Simulation summary

compound & space group & case & method & result \\
\hline
BaO$_{7}$Sc$_{4}$ & Pmmn, #59 & - & SevenNet-l3i5 (machine-learned potential) & ΔE$_{f}$ -3.35 eV/atom \\
Nb$_{3}$Pb$_{2}$Ti$_{3}$ & R32, #155 & - & DFT-HSE06 & density of states within about 0.2 eV of the Fermi energy 0.571 states/eV per atom; spin polarisation near the Fermi level -7.98 %; largest on-site spin moment 0.698 Bohr magnetons \\
InLaO$_{3}$ & Pnma, #62 & on the lattice of LaMnO3 & DFT-HSE06 & calculated electronic band gap 5.62 eV \\
S$_{2}$Te & P2$_{1}$2$_{1}$2$_{1}$, #19 & - & r2SCAN+D3(BJ) & compression modulus 15 GPa \\